When α-Hf2O(PO4)2 is calculated with DFT-r2SCAN, the elastic constant (C11) is 141 GPa, the elastic constant (C12) is 77.9 GPa, the elastic constant (C13) is 25.3 GPa, the elastic constant (C22) is 416 GPa, the elastic constant (C23) is 57.3 GPa and the elastic constant (C33) is 151 GPa.